Computed values

Formula, Space group, System, Method, Remark, Formation energy [eV]
trigonal Hf2TiV2Se10, "P-3m1, trigonal", "neutral Ti(Hf), 45-atom supercell, elemental reference states", HSE06+D3(BJ), doubtful: it includes the strain energy of another functional's geometry, 0.88
cubic Mg2RhAu, "Fm-3m, cubic", "neutral Vac(Au), 32-atom supercell, elemental reference states", PBEsol, -, 1.50
FePt3, P63/mmc, "neutral H interstitial, 24-atom cell, Pt-rich", PET-OMat-S (machine-learned potential), -, 0.48
monoclinic In3Ga4AlAs8, "Cm, monoclinic", "neutral Vac(In) (site 2 of 3), 32-atom supercell, elemental reference states", r²SCAN, doubtful, 3.54
trigonal Ga4NP2As, "P3m1, trigonal", "neutral Vac(As), 32-atom supercell, elemental reference states", r²SCAN, -, 2.71
monoclinic strontium monofluorophosphate (SrPO3F), "P21/c, monoclinic", "neutral O(i), 24-atom supercell, elemental reference states", r²SCAN, -, 2.25
AgTlI2, I4/mcm, "neutral Li interstitial, 32-atom cell, from the pure elements", HSE06, doubtful: it includes the strain energy of another functional's geometry, 0.01
tetragonal La2ZrRh4Sb3, "P-4m2, tetragonal", "neutral Vac(Sb) (4-fold site), 30-atom supercell, elemental reference states", PBEsol, -, 4.01